Calculated properties

Crystal  Space group  Case  Functional  Result
PdGaF6  P-1, #2  -  MS-PBEl  density of states within about 0.2 eV of the Fermi level 0.589 states/eV per atom
GdB2  -  (11-20)-oriented film, about 8 Å thick, with Sc for the outermost Gd  r²SCAN  density of states within about 0.2 eV of the Fermi level 0.365 states/eV per atom; spin polarisation near the Fermi level -32.55 %; largest spin moment on one atom 7.122 μB
PtTe5(100) surface  P2/m, #10  10.2 Å film  GGA-PBEsol  density of states within about 0.2 eV of the Fermi level 0.616 states/eV per atom
In2PSb  Amm2  (110) surface, 3.6 Å film  N12  density of states within about 0.2 eV of the Fermi level 0.347 states/eV per atom